| compound | symmetry | case | method | remark | result |
|---|---|---|---|---|---|
| CeIr3 | R-3m | +1.6% uniaxial strain along [11-20], other dimensions held | PBEsol | - | mean density of states in a window of roughly ±0.4 eV centred on EF 1.574 states/eV per atom; E_strain 4.776 meV atom⁻¹; σ_uniaxial (tensile > 0) 5.516 GPa |
| CaPb₂Te₃ | #71 | uniaxially strained by +0.5% along [010] | TASK | doubtful | average electron effective mass 0.18 mₑ |